Al2Cd in #164 by DFT (LDA) → frequency of the lowest Γ-point optical mode (negative values denote imaginary frequencies) 58.83 cm^-1